Computed values

compound  space group  case  method  remark  lowest optical-branch frequency at the BZ center (negative for an imaginary mode) [cm⁻¹]
Mg3RhGa2  Immm  -1% uniaxial strain along [100]  PBEsol  -  73.25
Cu4Zr2Se3S3  Cm  -  PBEsol  -  43.73
CoCu2In2  P3m1, #156  at 4 GPa  PBEsol  -  103.7
MnMo4  R-3m, #166  -  PBEsol  not the ground state  152.6